First-principles data

At the G0W0@ωB97X-D3(BJ)//ωB97X-D3(BJ) level, gaseous BCl3(py) (name: trichloro(pyridine)boron) (remark: not checked against measurements) shows an IE of occupied level 23, numbered from the top with degenerate levels merged of 31.2 eV.